{"formula": "Na2PtTe2", "sg": "Cmc21", "xc": "PBEsol", "formation energy per atom [eV per atom]": -0.65}
{"formula": "Ta3NbPd8", "sg": "Immm", "xc": "r2SCAN", "formation energy per atom [eV per atom]": -0.44}
{"formula": "Nb2S9", "sg": "P-1", "xc": "r2SCAN+rVV10", "formation energy per atom [eV per atom]": -0.78}
{"formula": "W2MoSi5C8", "sg": "R3m", "xc": "HSE06", "remark": "doubtful: it includes the strain energy of another functional's geometry", "formation energy per atom [eV per atom]": 0.19}
{"formula": "Sc2CdS4", "sg": "Fd-3m", "xc": "PET-OMat-S (machine-learned potential)", "formation energy per atom [eV per atom]": -1.57}
{"formula": "ZrTi4Ir", "sg": "C2/m", "xc": "rev-vdW-DF2", "remark": "doubtful: it includes the strain energy of another functional's geometry", "formation energy per atom [eV per atom]": -0.37}
{"formula": "CoPt2Ni3", "sg": "Cm", "xc": "LDA", "remark": "doubtful: it includes the strain energy of another functional's geometry", "formation energy per atom [eV per atom]": 0.03}
{"formula": "TaMoSe4", "sg": "Cm", "case": "2D slab, 1 layer thick", "xc": "SevenNet-l3i5 (machine-learned potential)", "remark": "doubtful: it includes the strain energy of another functional's geometry", "formation energy per atom [eV per atom]": -0.76}
{"formula": "K2AlGaSe4", "sg": "C2", "xc": "PBEsol", "formation energy per atom [eV per atom]": -1.00}
{"formula": "Mn2Fe3Co6Ge", "sg": "Immm", "xc": "PBEsol", "formation energy per atom [eV per atom]": -0.07}
{"formula": "ZrRhAu", "sg": "I4mm", "xc": "r2SCAN", "formation energy per atom [eV per atom]": -0.73}
{"formula": "Sr4Pt2Cd6AlGa7", "sg": "I-42m", "xc": "r2SCAN", "formation energy per atom [eV per atom]": -0.43}